Computed values

compound  space group  case  measured  theory  remark  result
Mg2PH  R-3m  -  -  PBEsol  -  Voigt–Reuss–Hill shear modulus 22.43 GPa; aggregate Young's modulus Y (VRH) 58.07 GPa; stiffness matrix element C11 94.71 GPa; stiffness matrix element C12 20.42 GPa; stiffness matrix element C13 23.46 GPa
Li2RbPSe4  I-42m  -  -  PBEsol  -  one-third of the trace of the high-frequency dielectric tensor 5.071; orientationally averaged refractive index in the long-wavelength limit 2.252
RuCo2Ni2  R-3m  -  -  r²SCAN  -  calculated band gap 0.00 eV
Hf2PtNiGe2  P-4m2  -  -  LDA  doubtful: the gap is so narrow that the bands may be inverted  electron band mass 0.66 m0
Ca2RhNiZn  Imm2  -  -  HSE06  -  electronic DOS in a window of about ±0.2 eV centered on the Fermi energy 0.321 states/eV per atom
Sc3IrGaAl2Ge2  Amm2  -  -  PBEsol  -  ρ(300 K) 38.9 uOhm cm
Zn2SnPbSb4  I-4  -  -  r²SCAN  -  electronic DOS in a window of about ±0.4 eV centered on the Fermi energy 0.097 states/eV per atom; highest zone-center phonon frequency of the computed cell 198.0 1/cm; ΔH_mix relative to ZnSnSb2 (I-42d) and ZnPbSb2 (I-42d) 0.712 meV atom⁻¹
ZrW2N3  R32  -  -  PBEsol  -  lowest zone-center optical phonon frequency (negative if imaginary) 136.7 1/cm; phonon-limited basal-plane resistivity at 300 K 30.92 uOhm cm; c-axis electron-phonon resistivity at 300 K 45.93 uOhm cm; λ 0.559; mean free path le of conduction electrons at 300 K 4.248 nm
ordered MgS0.5Se0.5  I-42d  -3% biaxial strain in the (001) plane, other dimensions held  -  HSE06+BSE  -  index of refraction at 589 nm (excitons included) 2.316
CsRbLi2Se2  P4mm  -  -  vdW-DF-cx  -  volume 27.6 Å³/atom
Pd3In  Pm-3m  -  -  PBEsol  -  lowest zone-center optical phonon frequency (negative if imaginary) 125.4 1/cm
PbTa2O6  C2/m  -  -  PBEsol  -  ⟨dNN⟩ (Ta site, 5-fold coordination) 1.977 Å
monoclinic Ga2S3  Cc  +2.4% biaxial strain in the (001) plane  unstrained Ga2S3 (γ, F-43m): electronic permittivity 5.8 (298 K, infrared reflectivity)  r2SCAN+D4  -  one-third of the trace of the high-frequency dielectric tensor 5.321; orientationally averaged refractive index in the long-wavelength limit 2.307
HgCu3S3Te  R3m  -  -  r²SCAN  -  E_form -0.18 eV/atom
CoNiCd2  P4/mmm  -  -  r²SCAN  -  volume 15.2 Å³/atom
SrCoO6Br  P312  -  -  LDA+U  -  bulk modulus B0 128 GPa
Fe2CrCSn  P4/mmm  -  -  r2SCAN+rVV10  -  calculated band gap 0.00 eV
Ba4As  Pm-3m  -  -  LDA  -  E_form -0.43 eV/atom
BaInBO3F2  P63/m  -  -  HSE03  -  calculated band gap 5.25 eV
Ga4AlPAs4  R3m  -  -  MACE-MPA-0 (machine-learned potential)  -  E_form -0.39 eV/atom
Pt2ZnCu5  I4/mmm  -  -  HSE06  -  electronic DOS in a window of about ±0.2 eV centered on the Fermi energy 0.158 states/eV per atom
defect chalcopyrite MnGa2S4  -  +3% biaxial strain in the (001) plane, other dimensions held  -  rVV10+U  -  maximum local spin moment 4.544 Bohr magnetons
RuNi2Al3  P4/mmm  -  -  r²SCAN  -  E_form -0.73 eV/atom
YAu2Al  Fm-3m  -  -  r²SCAN  -  electronic DOS in a window of about ±0.2 eV centered on the Fermi energy 0.401 states/eV per atom; average vF 8.313 10⁵ m/s